Relaxed structures from a DFT study of the reaction Co(EtCp)2* → Co(cyclo[C(CHCH3)CHCHCHCH])(EtCp)* + H* on Si-terminated CoSi2(111) precovered with 2.0 (EtCp) per nm²

They can include metastable forms and reference structures, such as a clean host or a free molecule. Learned potentials proposed many of the starting structures, and made any amorphous part.

A slab (C21Co48H27Si96), relaxed in rev-vdW-DF2 with the first 72 atoms held:
192
Lattice="13.1029 0 0 -6.5515 11.3475 0 0 0 32.5" pbc="T T F"
Si 4.368 0 6
Si 10.919 0 6
Si 1.092 1.891 6
Si 7.643 1.891 6
Si -2.184 3.783 6
Si 4.368 3.783 6
Si 1.092 5.674 6
Si 7.643 5.674 6
Si -2.184 7.565 6
Si 4.368 7.565 6
Si -5.46 9.456 6
Si 1.092 9.456 6
Co 2.184 0 6.772
Co 8.735 0 6.772
Co -1.092 1.891 6.772
Co 5.46 1.891 6.772
Co 2.184 3.783 6.772
Co 8.735 3.783 6.772
Co -1.092 5.674 6.772
Co 5.459 5.674 6.772
Co -4.368 7.565 6.772
Co 2.184 7.565 6.772
Co -1.092 9.456 6.772
Co 5.459 9.456 6.772
Si 0 0 7.544
Si 6.551 0 7.544
Si 3.276 1.891 7.544
Si 9.827 1.891 7.544
Si 0 3.783 7.544
Si 6.551 3.783 7.544
Si -3.276 5.674 7.544
Si 3.276 5.674 7.544
Si 0 7.565 7.544
Si 6.551 7.565 7.544
Si -3.276 9.456 7.544
Si 3.276 9.456 7.544
Si 2.184 0 9.088
Si 8.735 0 9.088
Si -1.092 1.891 9.088
Si 5.46 1.891 9.088
Si 2.184 3.783 9.088
Si 8.735 3.783 9.088
Si -1.092 5.674 9.088
Si 5.459 5.674 9.088
Si -4.368 7.565 9.088
Si 2.184 7.565 9.088
Si -1.092 9.456 9.088
Si 5.459 9.456 9.088
Co 0 0 9.861
Co 6.551 0 9.861
Co 3.276 1.891 9.861
Co 9.827 1.891 9.861
Co 0 3.783 9.861
Co 6.551 3.783 9.861
Co -3.276 5.674 9.861
Co 3.276 5.674 9.861
Co 0 7.565 9.861
Co 6.551 7.565 9.861
Co -3.276 9.456 9.861
Co 3.276 9.456 9.861
Si 4.368 0 10.633
Si 10.919 0 10.633
Si 1.092 1.891 10.633
Si 7.643 1.891 10.633
Si -2.184 3.783 10.633
Si 4.368 3.783 10.633
Si 1.092 5.674 10.633
Si 7.643 5.674 10.633
Si -2.184 7.565 10.633
Si 4.368 7.565 10.633
Si -5.46 9.456 10.633
Si 1.092 9.456 10.633
Si 0.008 0.001 12.178
Si 3.289 1.887 12.183
Si 9.83 1.899 12.172
Si 0.007 3.808 12.187
Si 6.556 3.789 12.17
Si 3.277 5.685 12.172
Si 9.818 5.685 12.189
Si -0.004 7.571 12.169
Si 6.536 7.561 12.172
Si -3.283 9.453 12.177
Si 3.271 9.452 12.173
Si 0.012 11.33 12.191
Co 10.928 0 12.93
Co 1.1 1.899 12.921
Co 7.647 1.899 12.942
Co -2.182 3.79 12.942
Co 4.37 3.792 12.935
Co 7.631 9.452 12.947
Co -2.183 11.337 12.946
Co 1.106 5.709 12.965
Co 7.629 5.677 12.961
Co -2.175 7.573 12.956
Co 4.352 7.567 12.959
Co 1.103 9.424 12.983
Si 8.743 0.003 13.662
Si -1.082 1.903 13.688
Si 5.469 1.886 13.668
Si 2.186 3.792 13.683
Si 8.737 3.791 13.707
Si -1.094 5.683 13.69
Si 5.46 5.668 13.73
Si 8.726 7.567 13.678
Si -1.094 9.46 13.732
Si 5.462 9.46 13.718
Si -4.371 11.343 13.696
Si 2.186 7.564 13.797
Si 10.949 0.043 15.217
Si 1.095 1.881 15.225
Si 4.375 3.733 15.223
Si 4.382 7.557 15.209
Si 7.685 1.957 15.267
Si 10.907 3.76 15.263
Si 7.578 5.636 15.297
Si 1.067 5.689 15.261
Si -2.169 7.642 15.283
Si 1.042 9.401 15.29
Si 7.592 9.465 15.271
Si -2.203 11.314 15.271
Co 8.709 7.557 15.949
Co 2.188 11.338 15.931
Co -1.08 1.893 15.991
Co 5.453 1.872 15.95
Co 2.172 3.771 15.979
Co -1.103 5.671 15.972
Co -4.375 11.331 15.996
Co 8.762 3.826 16.075
Co 5.395 5.66 16.083
Co -1.081 9.5 16.128
Co 5.412 9.466 16.063
Co 2.21 7.555 16.278
Si 3.26 5.579 16.541
Si 3.27 9.533 16.511
Si 6.605 0.06 16.58
Si -3.261 5.742 16.573
Si 0.018 0.035 16.664
Si 3.269 1.885 16.655
Si -0.002 3.785 16.654
Si 6.602 7.566 16.697
Si 9.849 1.839 16.754
Si 6.513 3.738 16.759
Si -0.055 7.508 16.814
Si -3.358 9.429 16.789
C 4.517 8.838 18.044
C 4.592 6.336 18.053
C 3.097 6.807 18.124
C 3.061 8.284 18.103
C 8.782 3.88 18.16
C -1.106 9.485 18.215
C 5.46 7.618 18.268
C 9.481 2.574 18.554
C 7.303 3.713 18.556
C -0.46 8.152 18.622
C -2.591 9.375 18.6
H 9.236 4.753 18.662
H -0.621 10.346 18.703
H 4.799 5.555 18.8
H 2.382 8.769 18.814
H 4.669 9.645 18.771
H 2.441 6.319 18.856
H 10.456 2.693 19.055
H 6.885 4.564 19.123
H 7.669 9.072 19.087
H 2.466 11.121 19.095
H -1.09 5.329 19.172
H 0.479 8.245 19.195
H -2.992 10.242 19.151
C 8.467 1.797 19.313
C 7.26 2.418 19.282
C -1.519 7.4 19.346
C -2.695 8.075 19.309
H 6.342 2.025 19.724
H 6.759 6.757 19.744
H -3.628 7.713 19.741
C 6.116 7.652 19.651
C 8.826 0.482 19.929
C 6.952 8.907 19.907
C -1.232 6.076 19.98
H 6.329 9.81 19.985
H 9.799 0.592 20.444
H 5.33 7.554 20.427
H 0.274 11.079 20.394
H 9.832 5.477 20.502
H -0.247 6.138 20.483
H 7.518 8.818 20.845
C 1.243 11.245 20.889
C -2.282 5.585 20.974
H 1.581 10.277 21.288
H -2.005 4.602 21.382
H 7.619 0.571 21.741
H -2.392 6.287 21.814
